{"formula": "methyl-functionalized amorphous SiO2 (model of SiOCH) with 2.8 Si-CH3/nm² and 1.4 OH/nm²", "case": "reaction C-H* + RuO4 → C-(RuO4·H)* at a full inhibitor layer of methanesulfonic acid (bound by MeSO3H + OH* → CH3SO3* + H2O; 0.7 per nm²), 1.45 nm² surface unit cell, gas-phase pressure of 10 Pa", "xc": "transition-state theory on rev-vdW-DF2//r2SCAN+rVV10", "remark": "not checked against measurements; one patch of a glass that a learned potential made; the slab may have a lower form; with estimated vibrations", "Arrhenius activation energy at 250 °C, relative to the adsorbed state [eV]": 1.19, "log10 of the rate constant from the adsorbed state in s⁻¹ at 250 °C": 0.2, "common logarithm of the rate coefficient for the reverse process (per second) at 250 °C": 1.9, "log10 of the site-normalised forward rate (s⁻¹) at 250 °C, reverse step neglected": -8.2}